Simulation summary

- InGa5P4As2 [C222]: DFT-r2SCAN cell length a 5.597 Å, length of lattice vector b 16.77 Å, cell parameter along the c axis 5.601 Å
- Y5Ir2Ga [Fmmm], Hg atom occupying a Ga lattice site, 1 in 4: DFT-HSE06 substitution energy -0.15 eV
- Ru5Ir6Co [Immm]: optPBE-vdW total magnetic moment per atom 0.08 Bohr magnetons per atom
- Sr2Mg2Zn3CuSi4 [Cm]: AM05 D(E) averaged from about 0.4 eV below to about 0.4 eV above EF 0.276 states/eV per atom
- Ag2HfCl6 [P-31m], 2D sheet, 3 layers: r²SCAN+rVV10 ionisation energy 7.04 eV
- MgZrPdCu [F-43m]: EAM (force field) volume 17.5 Å^3/atom
- 2H-MoSe2, Ge atom occupying a Mo lattice site, 1 in 8: PBEsol+DMFT maximum dynamically screened moment of a d shell in the paramagnetic state 0.279 μB, maximum short-time (τ = 0) d-shell moment 1.786 μB
- ScNi4As2 [P42/mnm], (001) surface, 9.3 Å film: r²SCAN+SOC D(E) averaged from about 0.2 eV below to about 0.2 eV above EF 0.808 states/eV per atom
- K2TeBr4I2 [I4/m], neutral K vacancy, 36-atom cell: HLE16 (remark: doubtful: the moment doesn't fit the electron count, so bands are partly filled on this k-mesh) total spin moment ms of the cell 0.752 μB, largest atomic spin magnetic moment 0.038 μB
- (10-10)-oriented MgIr2Sn2 surface [P-3m1], 11.6 Å film: DFT-r2SCAN average nearest-neighbor distance 2.644 Å, vertical distance between the film's topmost and bottommost nuclei 10.31 Å, smallest interatomic separation 2.557 Å
- Mg6Sn5Bi [C2/m], neutral Sn interstitial, 24-atom cell, from the pure elements: DFT-HSE06 (remark: doubtful: it includes the strain energy of another functional's geometry) formation enthalpy 1.65 eV
- Ag4Cu3 [R3m]: DFT-r2SCAN D(E) averaged from about 0.4 eV below to about 0.4 eV above EF 0.258 states/eV per atom
- Bi2Sb4Se3Te6 [Cm]: r²SCAN+D3(BJ) mean interlayer distance 10.19 Å
- AgInSiSe4 [I-4], Hf atom occupying an In lattice site, 1 in 5: PBEsol+SOC total spin moment ms of the cell 0.915 μB, largest atomic spin magnetic moment 0.416 μB, highest atom-resolved orbital moment mL in absolute value 0.109 μB
- VB [I4_1/amd]: HSE12s computed band gap 0.00 eV; vs measured: VB (Cmcm): band gap = 0 eV (metallic, no gap)
- (11-20)-oriented PtAg2Cu4 surface [R3m], 5.4 Å film: HISS computed band gap 0.00 eV
- (11-20)-oriented Zr2GaN surface [R3m], 8.1 Å film: HISS vacuum work function 2.99 eV
- (1 0 0)-oriented CaTi2Ir2 surface [I4/mmm], 8.4 Å film: MACE-MPA-0 (machine-learned potential) specific surface energy 1.45 J m-2
- (0 0 1)-oriented Au4Cu2Zn3 surface [C2/m], 17.7 Å film: DFT-r2SCAN computed band gap 0.00 eV
- Cu2C3S3 [P-1], Sn atom occupying a S lattice site (site 2 of 3), 1 in 12: DFT-HSE06 D(E) averaged from about 0.4 eV below to about 0.4 eV above EF 0.138 states/eV per atom
- Mg7In [P-6m2], Sn substituting for Mg (site 2 of 3), 4.76% Sn: DFT (LDA) D(E) averaged from about 0.4 eV below to about 0.4 eV above EF 0.413 states/eV per atom
- In4GaAs5 [I-4m2]: MACE-MPA-0 (machine-learned potential) G_VRH 22.08 GPa, E_VRH 58.24 GPa, C11 89.52 GPa, C12 25.20 GPa, C13 45.78 GPa, C33 69.97 GPa
- RuRh3Al4 [Pmmm], neutral Al vacancy (next to 6 Al, 6 Rh and 2 Ru), 32-atom cell, from the pure elements: DFT-PBEsol formation enthalpy 4.03 eV
- Hf2TiV2S10 [P-3m1], neutral S vacancy (site 2 of 5), 45-atom cell, from the pure elements: DFT-HSE06 (remark: doubtful: it includes the strain energy of another functional's geometry) formation enthalpy 1.84 eV
- (1 1 0)-oriented Y5RhAu4 surface [P4/mmm], 7.5 Å film: HISS computed band gap 0.00 eV
- scheelite-type BaWO4, Ce atom occupying a Ba lattice site, 1 in 4: PBEsol+U (remark: doubtful: the moment doesn't fit the electron count, so bands are partly filled on this k-mesh) total spin moment ms of the cell 1.62 μB, largest atomic spin magnetic moment 0.965 μB
- (0 1 0)-oriented PtPd5Cu6 surface [Cmmm], 18.9 Å film: HSEsol vacuum work function 5.21 eV
- NbCoGe [Pnma]: DFT-PBEsol E_form -0.55 eV per atom
- CrCo5Ga4 [P4/mmm]: optPBE-vdW (remark: doubtful: it includes the strain energy of another functional's geometry) E_form -0.15 eV per atom
- (10-10)-oriented C14 Laves phase GdOs2 surface, 4.6 Å film: DFT-PBEsol specific surface energy 2.23 J m-2
- (1 0 0)-oriented NbW2Mo4 surface [Fmmm], 6.3 Å film: DFT-HSE06 D(E) averaged from about 0.2 eV below to about 0.2 eV above EF 0.696 states/eV per atom
- Ca2Sc2AlZn7 [P2_1], middle pair: HISS (remark: doubtful: the average over energy may be far from the value at the Fermi level itself, and can even change the other way) D(E) averaged from about 0.4 eV below to about 0.4 eV above EF 0.359 states/eV per atom